## IrCoSi2 in P21
PET-OMat-S (machine-learned potential) results
lowest optical phonon frequency at Γ (imaginary shown as negative): 87.37 1/cm

## SnTiO2 in P-6
SevenNet-l3i5 (machine-learned potential) results
lowest optical phonon frequency at Γ (imaginary shown as negative): -83.21 1/cm

## AuCuMn2As2 in P-4m2
PET-OMat-S (machine-learned potential) results
lowest optical phonon frequency at Γ (imaginary shown as negative): 41.70 1/cm

## InGa3Se4 in P3m1
rVV10 results
lowest optical phonon frequency at Γ (imaginary shown as negative): 19.52 1/cm